DFT results

Task: estimate the WC result for CuNi3 [Pm-3m].
Answer: net spin moment 0.38 Bohr magnetons per atom

Task: estimate the PET-OMat-S (machine-learned potential) result for Tl3NbSe4 [I-43m].
Answer: volume per atom 32.7 Å3/atom

Q: What does r2SCANh give for a Ta substitutional on Sn in HfSnO4 [P-4m2] (sublattice concentration 1/4) (remark: doubtful: the moment doesn't fit the electron count, so bands are partly filled on this k-mesh)?
A: The computed maximum bandgap in the neighbourhood of the Fermi energy is 1.887 eV, the computed HOMO-LUMO gap is 0.000 eV, the total spin magnetic moment of the cell is 0.750 μB and the maximum local spin moment is 0.321 μB.

Task: estimate the DFT-PBEsol result for a (11-20)-oriented ordered Ge0.25Si0.75 surface [P3m1] (3.9-Å-thick slab passivated with hydrogen).
Answer: EA 2.72 eV

Q: What does PBE+D3 give for a (10-10)-oriented CdAl surface [R-3m] (5.1 Å thick layer)?
A: The surface energy is 0.62 J/m2.

Q: What does DFT (LDA) give for a N substitutional on O (2-fold site) in HgGeO3 [R32] (sublattice concentration 1/18)?
A: The density of states within about 0.4 eV of the Fermi energy is 0.162 states/eV per atom.

Task: estimate the DFT-PBE result for a (11-20)-oriented CaTlScN2 surface [R3m] (5.1 Å thick layer).
Answer: ionization potential (IP) 3.67 eV

Q: What does DFT-PBE give for a (100)-oriented orthorhombic zinc germanium nitride surface [Pna21] (8.2 Å thick layer)?
A: The ionization potential (IP) is 5.55 eV.

Q: What does PBE+D3(BJ) give for a two-dimensional (2D) nanosheet of ordered Zr0.75Hf0.25Se2 [Pmm2] (1-layer-thick film)?
A: The computed energy band gap is 0.87 eV.

Task: estimate the HSEsol result for the (11-20) surface of InAl2NP2 [P3m1] (7.5 Å film).
Answer: computed minimum direct energy gap 1.858 eV

Q: What does DFT-PBEsol give for a (11-20)-oriented ordered Cd0.5Mg0.5Te surface [P3m1] (4.6 Å thick layer)?
A: The ionization potential (IP) is 5.81 eV.

Task: estimate the DFT-PBE result for a neutral interstitial H atom in Cr3Si-type Mo3Al (Mo-rich case, periodic cell with 32 atoms).
Answer: E_form 0.45 eV

Task: estimate the PET-MAD-S 1.6 (machine-learned potential) result for ordered Hg0.5Zn0.5Se0.5Te0.5 [R3m].
Answer: formation energy from the elements -0.46 eV per atom

Q: What does DFT-PBEsol give for a neutral Ge-on-Hg antisite in V6HgGe [Pm-3] (32-atom cell, μi = μi(pure element))?
A: The E_form is -2.48 eV.

Q: What does DFT-HSE06 give for a (11-20)-oriented Hg3SeTe2 surface [P3m1] (9.0 Å thick layer)?
A: The ionization potential (IP) is 5.44 eV.

Q: What does DFT-r2SCAN give for Ta2NbWO8 [P-1]?
A: The volume per atom is 11.6 Å3/atom.